Calculated properties

Q: What does MACE-MPA-0 (machine-learned potential) give for Mg₃HfRh₈ (P3m1)?
A: The elastic constant C44 is 22.27 GPa, the Poisson's ratio (Hill average) is 0.376, the longitudinal speed of sound in a polycrystal is 4.689 km/s, the transverse speed of sound in a polycrystal is 2.092 km/s and the elastic Debye temperature is 278.3 K.

Task: estimate the GGA-PBEsol result for V8CrFe3 (C2/m) (on the lattice of V8CrW3).
Answer: magnetic moment 0.15 μB/atom

Q: What does PET-OMat-S (machine-learned potential) give for SrPdAl (P-62m)?
A: The elastic constant C44 is 33.20 GPa, the Poisson's ratio (Hill average) is 0.351, the longitudinal speed of sound in a polycrystal is 3.914 km/s, the transverse speed of sound in a polycrystal is 1.874 km/s and the elastic Debye temperature is 221.4 K.

Task: estimate the HSE result for KNaPH (P3m1).
Answer: computed smallest direct gap 2.173 eV and hole mass (harmonic mean over directions) 0.976 m_e

Q: What does GGA-PBEsol give for YbMn₂Sn₂ (I4/mmm) (remark: not the ground state; 4f moments left out)?
A: The magnetic moment is 0.96 μB/atom.

Task: estimate the HSE result for GaSe₂ (P1) (+0.8% uniaxial strain along [100]).
Answer: lattice constant a 3.919 Å, lattice constant b 6.342 Å, lattice constant c 7.219 Å, density 4.685 g/cm³, mean distance to the nearest neighbour 2.368 Å and shortest distance from Se to its first shell of neighbours 2.325 Å

Q: What does HSE give for MgHg₄S₅ (P3m1) (-3% uniaxial strain along [1-100])?
A: The computed band gap is 0.68 eV.

Task: estimate the G0W0+BSE result for K₂CaBr₄ (I4/mmm) (on the lattice of Rb2CaBr4).
Answer: binding energy of the lowest direct exciton 0.924 eV, energy of the lowest bright exciton 5.713 eV and refractive index at 589 nm with excitons 1.692

Task: estimate the GGA-PBEsol result for AgAlSnS₄ (C2) (on the lattice of AgAlGeS4).
Answer: computed smallest direct gap 0.875 eV

Q: What does MEAM (force field) give for Co₃Ni₂ (P4/mmm) (+2.25% biaxial strain in the (110) plane, other dimensions held)?
A: The energy relative to the unstrained cell is 14.82 meV/atom and the mean in-plane stress, positive in tension is 9.079 GPa.

Task: estimate the PET-OMAD-S (machine-learned potential) result for Ba₂Au₃Se₂Te₂ (I4/mmm).
Answer: elastic constant C44 4.38 GPa and Poisson's ratio (Hill average) 0.348

Q: What does GGA-PBEsol give for Ta₃NbFe₄Co₄Ga₄ (P-43m)?
A: The lattice constant a is 5.860 Å, the density is 11.34 g/cm³, the mean distance to the nearest neighbour is 2.535 Å, the shortest distance from Ta to its first shell of neighbours is 2.536 Å and the longest distance from Ta to its first shell of neighbours is 2.538 Å.

Task: estimate the HSEsol result for LiYbS₂ (R-3m).
Answer: electron effective mass 0.40 m_e

Q: What does DFT-LDA give for downeyite (SeO₂) (+2.25% shear strain between [110] and [001])?
A: The computed smallest direct gap is 3.756 eV.

Q: What does GGA-PBEsol give for Mg₅Zr₄ (I4/mmm) (+2% biaxial strain in the (110) plane, other dimensions held)?
A: The computed band gap is 0.00 eV.

Q: What does MACE-MPA-0+D3(BJ) (machine-learned potential) give for CuAg₃Zn₂Si₂S₈ (P1) (-2% uniaxial strain along [010])?
A: The volume is 19.8 Å³/atom.

Task: estimate the vdW-DF2 result for Sr₂HfIrO₆ (C2/m) (at 10 GPa).
Answer: magnetic moment 0.10 μB/atom

Task: estimate the HSE result for BSc₃N₄ (Imm2).
Answer: computed band gap 2.81 eV

Q: What does TPSS give for Ba₂CuCl₆ (I4/mmm) (remark: doubtful: it includes the strain energy of another functional's geometry)?
A: The formation energy is -1.87 eV/atom.

Task: estimate the rVV10 result for C₈H₁₂O₄ (P-1) (at 2 GPa) (remark: doubtful).
Answer: electron effective mass 4.00 m_e

Task: estimate the HSE result for LuIrSi3 (I4mm).
Answer: density of states within about 0.2 eV of the Fermi level 0.187 states/eV per atom

Q: What does r2SCAN+rVV10 give for Cs₂MnBr₄ (I4/mmm) (remark: not the ground state)?
A: The electron effective mass is 1.15 m_e.

Q: What does HSE give for ScAgHfS4 (Imma) (-2% uniaxial strain along [010])?
A: The computed smallest direct gap is 1.653 eV, the energy relative to the unstrained cell is 1.926 meV/atom and the uniaxial stress, positive in tension is -1.358 GPa.

Task: estimate the GGA-PBEsol result for Au₄Bi₃Sb (I4/mmm).
Answer: volume 24.3 Å³/atom